First-principles data

Q: What does rev-vdW-DF2 give for the reaction CoCp(CO)2* → Co(cyclo[CCHCHCHCH])(CO)2* + H* on Co/Si-terminated CoSi2(110) (remark: it probably has a faster way to split)?
A: The C-H bond length in the transition state (breaking bond) is 1.58 Å, the imaginary frequency of the transition state (magnitude, rigid slab) is 1099 cm⁻¹, the net charge on the adsorbate at the saddle point (Bader partitioning) is -1.12 e and the zero-point energy correction to the forward activation energy is -0.20 eV.

Q: What does LDA on r²SCAN+rVV10 geometries give for an MFM capacitor of tetragonal (P4mm) KNbO3 (001) with its VN(001) top and bottom electrodes shorted (16 cation planes thick, ending in NbO2 below and KO above, rock-salt VN strained to fit the film, started as one domain, polarized away from the top interface) (remark: the same calculation in HSE06 missed its lab check; sensitive to the k-mesh; carriers spilled into the film in r2SCAN+rVV10, so barriers and fields reflect a pinned band edge, not the interface)?
A: The electron barrier Φ_e at the interface with negative bound polarization charge is -0.52 eV, the n-type Schottky barrier with polarisation pointing towards the interface is -0.31 eV, the p-type SBH (polarization away from the interface) is 2.05 eV and the hole Schottky barrier height with polarization pointing toward the interface is 1.83 eV.

Q: What does r²SCAN+rVV10 give for an O atom (bonded to Ru) of intact adsorbed RuO4 on bare monoclinic HfO2(001) (coverage 0.95 per nm²) (remark: the surface is metastable, as it has a lower form; a bond of the surface opens)?
A: The d_O-Ru is 1.64 Å and the Δz above the uppermost heavy atom of the adsorbate-free surface is 2.6 Å.

Task: estimate the RPBE//rev-vdW-DF2 result for N(CH3)2-precovered (3.9 nm⁻²), Si-terminated TaSi2(10-12) with adsorbed TaBr5 (simulation cell of 1.53 nm² in the surface plane) (remark: the same calculation in rev-vdW-DF2 missed its lab check on clean surfaces; it may split as it lands).
Answer: adsorbate binding energy (negative = attractive) 0.13 eV